First-principles data

| crystal | symmetry | system | method | remark | result |
|---|---|---|---|---|---|
| HfTa(PO4)3 | R3c | at 300 K | DFT-r2SCAN | - | four-phonon share of heat-carrying phonon scattering in per cent 17; percentage contribution of tunneling to thermal conductivity 38 |
| triclinic bismuth vanadium oxide (Bi$_{4}$V$_{2}$O$_{11}$) | P$\bar{1}$ | vanadium-on-Bi antisite defect, site 2i at 0.26 0.09 0.35, in the growth that favours it most | r2SCAN with HSE06 band edges | further charges may be stable | E$_{f}$(q = +2, E$_{F}$ = E$_{VBM}$) -2.93 eV; E$_{f}$(q = +1, E$_{F}$ = E$_{VBM}$) -0.51 eV; E$_{f}$(q = 0, E$_{F}$ = E$_{VBM}$) 2.32 eV |